Computed values

Crystal; Symmetry; Theory; Result
Ti2Ni3Zn (10-13); P63/mmc, #194; DFT (r2SCAN); E_surf 2.02 J/m2
AgOCN; P21/m, #11; r²SCAN+rVV10; net spin moment 0.00 μ_B/atom